When Ba2Rh (P63mc) is calculated with DFT-HSE06, the bulk elastic modulus is 11 GPa.

When Cd2OS (P3m1, trigonal) is calculated with DFT (LDA) (remark: without LO-TO splitting), the highest Γ-point phonon frequency is 424 1/cm.